DFT results

DD-RSH-CAM run on rutile GeO2 (P42/mnm), As on O's site (remark: this method missed its lab check on levels) finished: emission bandwidth at 300 K for hole capture by a center of charge -1 = 0.66 eV
r²SCAN+rVV10 run on cluster of 6 Rh atoms on the bare NiAl(110) surface, most stable 3D or vertical isomer finished: d_min(Rh-Rh) in the cluster = 2.55 Å, minimum distance to surface Al atoms = 2.37 Å, Q_Bader of the cluster = -4.04 e, ms of the cluster (Hirshfeld, net) = 4.7 Bohr magnetons, E_adh (vs. isolated cluster at its as-adsorbed geometry, positive if bound) = 14.49 eV
LAK on r²SCAN geometries run on amorphous In-Ga-Zn oxide (In:Ga:Zn = 1:1:4), Zn atom (bonded to 4 O; 2.50 Å from the defect) at interstitial H (charge +1; as a hydroxyl; nearest metals Ga at 2.5 Å, Zn at 2.5 Å, Zn at 2.5 Å, Zn at 2.6 Å and Zn at 2.9 Å) (remark: such values missed their lab check; a learned potential made the glass) finished: zinc-67 quadrupolar coupling C_Q = -16.2 MHz
binary-encounter-Bethe (BEB) theory on Hartree-Fock orbitals with an ωB97M-V threshold run on gaseous Sb(CF3)3, name: tris(trifluoromethyl)antimony (remark: not checked against measurements) finished: maximum total electron-impact ionization cross section = 15.2 Å², position of the maximum in the electron ionisation cross-section = 116 eV
LC-ωPBE-D3(BJ)/SMD//B3LYP-D4 run on Ge-Ge bond breaking by HF in aqueous germanium etching (cluster model Ge(GeH₃)₂(OH)-GeH₃), extra explicit H2O: 3, etchant: 1 mol/L, pathway: direct, no adduct (remark: this method missed its lab check) finished: Gibbs free energy of association of the separated reactants into the reactant complex at 25 °C = 13.8 kJ mol⁻¹, Gibbs energy of the first transition state relative to the separated reactants (Ge-F forms, Ge-Ge breaks and 2 H transfers, 25 °C) = 154.5 kJ/mol, relative Gibbs energy ΔG of the intermediate (bond cleaved, incoming group bound to the central atom, 25 °C, separated reactants as zero) = 149.1 kJ mol⁻¹, G(product complex) − G(separated reactants) at 25 °C = 7.5 kJ mol⁻¹
r²SCAN ΔSCF run on monoclinic HfO₂, scandium dopant on a hafnium site (ScHf), charge -1, atom: O with 2 Hf at 2.02 to 2.10 Å and 1 Sc at 2.06 Å, 2.1 Å from the defect (remark: such values missed their lab check) finished: O 1s core-level shift relative to the same site in the perfect crystal = -0.56 eV, ΔEB(O 1s) relative to the perfect-crystal O site average = -0.80 eV, O 1s BE shift due to initial-state effects, relative to the same lattice site in the pristine bulk = -0.51 eV, final-state contribution to the O 1s core-level shift relative to the same site in the perfect crystal = -0.05 eV
HSE06 on r²SCAN geometries run on InGaZnO₄ (amorphous, quench rate = 3 K/ps), In atom (bonded to 4 O at 2.03 to 2.18 Å), defect-free, melt-quenched sample 5 (remark: such values missed their lab check, which had only other elements; a learned potential made the glass) finished: ¹¹⁵In nuclear quadrupole coupling constant (C_Q) = -290 MHz
ωB97M-V//r²SCAN+rVV10 run on a-Si₃N₄ slab terminated by NH₂ (4.3 nm⁻²) and NH (4.3 nm⁻²), (2,4-dimethylpentadienyl)(ethylcyclopentadienyl)ruthenium adsorbed on a full inhibitor layer of acetic acid (bound by AcOH + NH2* → C2H3O2* + NH3; 4.3 per nm²), 1.16 nm² of surface per supercell (remark: not checked against measurements; one patch of a glass that a learned potential made; the slab has a lower form) finished: adsorption energy for molecular (undissociated) adsorption, negative if favourable = -1.11 eV